Task: estimate the SevenNet-l3i5 (machine-learned potential) result for In substituting for Hg in Cd2HgZnS4 [Pm] (1 in 4).
Answer: substitution energy E_sub -0.93 eV

Task: estimate the PBEsol+D3(BJ) result for the In_Zn defect (site 1 of 2) in Zn₃Mg₄O₇ [R3̄m] (11.1% In) (remark: doubtful).
Answer: total magnetic moment per cell 0.198 μ_B and highest spin magnetic moment among all atomic sites 0.022 μ_B

Q: What does MGGAC give for GaIn₂NaF₆ [Fm3̄m]?
A: The calculated width of the largest electronic gap close to E_F is 3.127 eV and the calculated energy of the lowest unoccupied state relative to the highest occupied state is 3.127 eV.

Task: estimate the DFT-LDA result for the (112̄0) facet of GaIn₃Te₄ [R3̄m] (10.7 Å film).
Answer: calculated electronic band gap 0.00 eV

Q: What does DFT (PBEsol) give for Np₄S₃O [Pm3̄m]?
A: The enthalpy of formation is -1.34 eV/atom.

Task: estimate the HSE06 hybrid DFT result for the In_Sn defect in SnGe₁₁ [Cm] (1 in 4) (remark: doubtful: it includes the strain energy of another functional's geometry).
Answer: substitution energy E_sub 0.55 eV

Q: What does HSE06 hybrid DFT give for the V_Br× defect (site 1 of 2) in Ag₂NaSbBr₆ [R3] (30-atom cell, from the pure elements) (remark: doubtful: it includes the strain energy of another functional's geometry)?
A: The formation enthalpy is 2.22 eV.

Q: What does SevenNet-l3i5 (machine-learned potential) give for Ti substituting for In in InSbF6 [C2/m] (1 in 4) (remark: doubtful: it relaxed to a cell whose proportions differ from the given one's by over 8%)?
A: The substitution energy E_sub is -4.06 eV.